According to DFT-PBEsol, Al8Sb7N (space group #216) has a formation energy of -0.07 eV per atom.